First-principles data

According to r2SCAN+rVV10, Ba₂MgSbAs in No. 36 has a K/G of 1.79, a longitudinal elastic wave velocity (vl) of 3.54 km s⁻¹, a sound velocity vT (shear mode) of 2.00 km s⁻¹, an average acoustic velocity of 2.23 km s⁻¹, a Debye temperature TD of 203 K and a lower limit of lattice thermal conductivity of 0.39 W/m-K.

At the r2SCAN+rVV10 level, RbZnPuTe₃ in No. 63 shows a saturation magnetization of 0.28 T.

At the DFT-r2SCAN level, KAs4O6(N3) in P6/mmm shows a mean net atomic charge of K from Bader analysis of 0.91 e, a mean net atomic charge of As from Bader analysis of 1.77 e, a mean net atomic charge of O from Bader analysis of -1.20 e and a mean net atomic charge of N from Bader analysis of -0.27 e.

At the DFT-r2SCAN level, CaGd4O7 in P-1 shows an elastic modulus c44 of 59.6 GPa, an elastic modulus c55 of 31.3 GPa, an elastic modulus c66 of 58.1 GPa, an elastic modulus c14 of 10.2 GPa, an elastic modulus c15 of -0.9 GPa and an elastic modulus c16 of -0.1 GPa.